DFT results

CsP2TlZn2 in P-3m1; r2SCAN; average electron effective mass: 0.30 m_e
Cs2NaSbBr6 in Fm-3m; HSE06; average electron effective mass: 0.42 m_e